Computed values

PET-OMAD-S (machine-learned potential) predicts that Cd7STe6 [R-3m] (remark: without LO-TO splitting) has a maximum zone-center phonon frequency (no LO-TO splitting) of 167 1/cm.

DFT (PBEsol) gives ZrNi2Al [P63/mmc] an average volume per atom of 14.3 Å3/atom.

DFT (r2SCAN) gives K2RbFrOBr2 [I4mm] an average volume per atom of 35.4 Å3/atom.

DFT (PBEsol) gives Cr3Rb3Se2S4 [P1] an average volume per atom of 21.8 Å3/atom.